First-principles data

reaction N2* → 2 N* on Ni/Si-terminated NiSi(010) (axes b < a < c); harmonic transition-state theory on rev-vdW-DF2 (remark: this method missed its lab check on barriers; a much lower path may exist); log10 of the forward rate constant in s⁻¹ (200 °C) -4.5; log10 of the forward rate constant in s⁻¹ (300 °C) -1.7; log10 of the forward rate constant in s⁻¹ (400 °C) 0.2; log10 of the backward rate constant in s⁻¹ (300 °C, per site at unit coverages) -15.5; log10 of the reaction probability per collision from the gas (300 °C) -14.2
reaction NH₂* + O* → NH* + OH* on the W(110) surface; harmonic transition-state theory on RPBE//rev-vdW-DF2; log10 of the forward rate constant in s⁻¹ (200 °C, per site at unit coverages) 1.5; log10 of the forward rate constant in s⁻¹ (300 °C, per site at unit coverages) 3.5; log10 of the forward rate constant in s⁻¹ (400 °C, per site at unit coverages) 4.9; log10 of the backward rate constant in s⁻¹ (300 °C, per site at unit coverages) 6.5